DFT results

According to AM05, LaTi2Zn in P4/mmm has a frequency of the lowest Γ-point optical mode (negative values denote imaginary frequencies) of 94.46 1/cm.
According to PET-OMAD-S (machine-learned potential), BeCd4SSe4 in Imm2, #44 has a G_Hill of 18.67 GPa, a Hill Young's modulus E_H of 50.51 GPa, a Poisson's ratio (Hill) of 0.352, a longitudinal sound speed in the polycrystalline material of 3.901 km s⁻¹, a shear sound speed (polycrystalline) of 1.862 km s⁻¹ and a Debye temperature Θ_D from the average sound velocity of 213.6 K.
According to r2SCAN0, InGaS2 in Pmn2_1, #31 (-0.8% axial strain in the [010] direction) has a computed minimum direct band gap of 3.730 eV.
According to r2SCAN+SOC, Zr4Ag4AlGa3 in Imm2, #44 (remark: doubtful: it includes the strain energy of another functional's geometry) has a heat of formation of -0.36 eV per atom.